Mg3NP in P63/mmc by r²SCAN+rVV10 → calculated smallest direct band-gap energy E_g,dir 1.53 eV